compound; symmetry; case; functional; remark; result
diamond (Fd-3m) with B on 0.781% of the C sites (1.4×10²¹ cm⁻³); -; periodic array of neutral dopants, at the undoped r2SCAN lattice, no spin-orbit coupling; r²SCAN; not checked against measurements; "E_VBM − E_F 0.325 eV; height of the conduction-band minimum (CBM) above the Fermi energy 4.551 eV"
SiH₂Cl₂ + CH₃SH → SiHCl₂SCH₃ + H₂ (gas-phase protonolysis); -; -; transition-state theory with Eckart tunneling on ωB97M-V//ωB97X-D3(BJ); this method missed its lab check on rates; "log10 of the high-pressure-limit rate constant (cm³ molecule⁻¹ s⁻¹) at 100 °C -38.8; log10 of the high-pressure-limit rate constant (cm³ molecule⁻¹ s⁻¹) at 200 °C -33.8; log10 of the high-pressure-limit rate constant (cm³ molecule⁻¹ s⁻¹) at 300 °C -30.4; log10 of the high-pressure-limit rate constant (cm³ molecule⁻¹ s⁻¹) at 400 °C -28.0"
Si; -; complex of In on a lattice site and interstitial O (In_Si–Oᵢ), net magnetization 1 μB (q = 0), 0 μB (q = -1); DD-r2SCAN; "the pair isn't bound at some charges; such values missed their lab check"; E_rel (q = -1, from the q = 0 geometry) 0.35 eV
single-layer MoS₂ in which S has been replaced by F at a density of 8.6 per square nanometre; -; recoil ejection of MoF from the surface, outward-normal kick to the whole MoF group incl. shared ligands, 3 Mo-S, 2 Mo-F and 2 F-Mo bonds to the surface, Mo 1.90 Å below the highest atom, 1.40 nm² cell, 0 K; r²SCAN; -; "mean length of its Mo-S bonds to the surface before the kick 2.40 Å; mean length of its Mo-F bonds to the surface before the kick 2.23 Å; mean length of its F-Mo bonds to the surface before the kick 2.23 Å; d(Mo-F) within the group, prior to the kick 2.18 Å; total Bader charge of the group before recoil 0.65 e; pre-recoil Bader charge Q_B of the Mo that receives the kick 1.32 e"
4H-SiC; P63mc; Mg on Si's site next to P on C's site, 4H polytype, charge 0, spin 1/2, on the quasi-cubic site of C and the quasi-cubic site of Si, about Cs symmetry, nucleus: Si with 4 C at 1.85 to 1.89 Å, 1.85 Å from the atom with the most spin, mean of 2 alike; HSE06; -; "net spin within the atom's Voronoi cell 0.000 electrons; N_s↑ − N_s↓ in the atom's PAW sphere -0.003 electrons; net p-electron spin within the atom's projector augmented-wave sphere -0.007 electrons; d-orbital spin population in the atom's PAW sphere 0.009 electrons"
GaN; -; complex of a substitutional Al impurity at the Ga site and a substitutional Zn impurity at the Ga site (Al_Ga–Zn_Ga), charge 0, spin 1/2, about C1 symmetry, nucleus: Zn with 4 N at 1.98 to 2.24 Å, part of the defect, 2.24 Å from the atom with the most spin; HSE06; -; "quadrupole coupling constant of ⁶⁷Zn 50.2 MHz; EFG asymmetry (V_xx − V_yy)/V_zz 0.01; net spin within the atom's Voronoi cell 0.036 electrons; N_s↑ − N_s↓ in the atom's PAW sphere -0.011 electrons; net p-electron spin within the atom's projector augmented-wave sphere 0.012 electrons; d-orbital spin population in the atom's PAW sphere 0.036 electrons"
amorphous InGaZnO₄ with a low mass density of 5.53 g cm⁻³; -; "Ga atom (bonded to 5 O; 2.42 Å from the defect) at two interstitial H from a split H2 (charge 0; as one H on metal and a hydroxyl; the metals nearest to either H are Zn at 1.6 Å, Ga at 2.4 Å, Zn at 2.5 Å, Ga at 2.6 Å and Zn at 2.7 Å)"; LAK on r2SCAN geometries; "such values missed their lab check; a learned potential made the glass"; C_Q(⁷¹Ga) 19.0 MHz
Mo₃Si; Pm3̄n, cubic; substitutional Zn impurity at the Mo site (Zn_Mo); optB86b-vdW on r2SCAN geometries; not checked against measurements; solution energy of Zn relative to bulk Zn and bulk Mo 1.89 eV